DFT results

Q: What does r²SCAN give for SrLaC4 (I41/amd)?
A: The polarization-dependent reflectance difference (633 nm) is 62 points, the avg. imaginary dielectric constant from band-to-band transitions (800–2500 nm) is 11.6, the ⟨σ_abs⟩/V over the 700–1350 nm band for a small sphere in H₂O is 35.0 μm² per μm³ and the ⟨σ_abs⟩/V over the 400–700 nm band for a small sphere in H₂O is 15.8 μm² per μm³.

Task: estimate the r²SCAN result for cubic SrVO3.
Answer: polarization-dependent reflectance difference (633 nm) 0 points

Q: What does r²SCAN+rVV10 give for orthorhombic Y2BiTe4 (Imma)?
A: The polarization-dependent reflectance difference (633 nm) is 33 points, the avg. imaginary dielectric constant from band-to-band transitions (800–2500 nm) is 2.0, the ⟨σ_abs⟩/V over the 700–1350 nm band for a small sphere in H₂O is 18.6 μm² per μm³ and the ⟨σ_abs⟩/V over the 400–700 nm band for a small sphere in H₂O is 15.9 μm² per μm³.

Q: What does r²SCAN give for tetragonal TlCdO2 (P4/mmm)?
A: The polarization-dependent reflectance difference (633 nm) is 43 points and the redness minus yellowness (a* − b*) is 22.